Calculated properties

rev-vdW-DF2 gives Ru(CCHCHCHCH)(CH₃)(CO)₂ (with cyclic CCHCHCHCH) adsorbed on the Ru(0001) slab a minimum Ru-Ru bond length between adsorbate and surface of 2.52 Å, a nearest surface Ru distance from adsorbate C of 2.02 Å, a length of the longest Ru-C bond within the adsorbed species of 2.07 Å, a longest C-C bond length in the adsorbate of 1.49 Å, a length of the Ru–O bond in the adsorbed state of 2.22 Å and a length of the longest C-O bond within the adsorbed species of 1.25 Å.